Simulation summary

Crystal  Symmetry  Case  Theory  Remark  Result  measured
YMn8Fe4  I4/mmm  -  PBE  -  highest spin moment of any atom 2.010 Bohr magnetons  -
Mg<sub>3</sub>CoCr<sub>8</sub>O<sub>16</sub>  Cm  -  r²SCAN  -  highest spin moment of any atom 2.880 Bohr magnetons  -
Sr<sub>2</sub>TiCoO<sub>6</sub>  P4/mmm  +4.5% uniaxial strain along [001]  LDA  doubtful: the k-mesh, or the interpolation on it, may be too coarse  highest spin moment of any atom 1.266 Bohr magnetons  -
CdMnSeTe  P3m1  on the lattice of CdZnSeTe  PBEsol  -  highest spin moment of any atom 4.324 Bohr magnetons  -
Ba<sub>2</sub>MnVO<sub>6</sub>  P4/mmm  -  HSE06  -  highest spin moment of any atom 3.063 Bohr magnetons  -
LiNi2Cu3F12  Cmmm  -  r²SCAN  -  highest spin moment of any atom 1.720 Bohr magnetons  -
MnBi<sub>2</sub>Te<sub>4</sub>  -  sheet, +3% biaxial strain in its plane  RPBE  -  highest spin moment of any atom 4.172 Bohr magnetons  -
CrNbCN  R3m  -  LDA  -  highest spin moment of any atom 1.545 Bohr magnetons  -
K4NiBi2  C2221  -  PBE  -  highest spin moment of any atom 0.810 Bohr magnetons  -
NiZnO2  P1  -  r²SCAN+rVV10  -  highest spin moment of any atom 1.579 Bohr magnetons  -
Na<sub>2</sub>GdAgI<sub>6</sub>  R3  -  PBE+U  -  highest spin moment of any atom 6.870 Bohr magnetons  -
FeNi<sub>3</sub>Ge<sub>2</sub>O<sub>8</sub>  P2<sub>1</sub>/c  -  r²SCAN  -  highest spin moment of any atom 3.630 Bohr magnetons  -
CoBr<sub>2</sub> (cobalt dibromide)  -  sheet  HSE06  -  highest spin moment of any atom 2.625 Bohr magnetons  -
CrF<sub>3</sub> (chromium trifluoride)  R-3c  on the lattice of MoF3  PBEsol  -  highest spin moment of any atom 2.755 Bohr magnetons  unstrained CrF3 (rhombohedral VF3 type, R-3c): ordered moment = 3 μB (for Cr, neutron diffraction)
Mg<sub>2</sub>MnNb<sub>2</sub>O<sub>8</sub>  C2/c  -  PBE+U  -  highest spin moment of any atom 4.610 Bohr magnetons  -
FeCo<sub>2</sub>  P-6m2  at 12 GPa  PBEsol  doubtful: a reported test of magnetic order or of stability may not show what is said of it  highest spin moment of any atom 1.529 Bohr magnetons  -
Ta<sub>5</sub>VB<sub>4</sub>  P-3m1  -  PBE  -  highest spin moment of any atom 0.000 Bohr magnetons  -
Na<sub>2</sub>CuF<sub>4</sub>  P2<sub>1</sub>/c  +3% uniaxial strain along [010]  PBE+D4  -  highest spin moment of any atom 0.761 Bohr magnetons  -
VFe<sub>4</sub>ZnO<sub>8</sub>  Imm2  -  PBE+U  -  highest spin moment of any atom 4.280 Bohr magnetons  -
MnSnF<sub>4</sub>  C2/c  -  r²SCAN  -  highest spin moment of any atom 4.600 Bohr magnetons  -
CrN (chromium mononitride)  I4/mmm  +1% biaxial strain in the (001) plane  PBEsol  -  highest spin moment of any atom 2.187 Bohr magnetons; energy relative to the unstrained structure 2.989 meV atom⁻¹; avg. in-plane stress (+ = tension) 6.282 GPa  unstrained CrN (phase not stated): ordered moment = 2.4 μB (for Cr, 77 K)
BiMn<sub>3</sub>F<sub>12</sub>  Im-3m  -  PBE+U  -  highest spin moment of any atom 3.940 Bohr magnetons  -
BaY2Cr2O7  C2/m  -  PBE+U  -  highest spin moment of any atom 2.880 Bohr magnetons  -
La<sub>4</sub>Al<sub>3</sub>FeO<sub>12</sub>  Im-3m  +1.2% biaxial strain in the (001) plane  LDA  -  highest spin moment of any atom 4.060 Bohr magnetons  -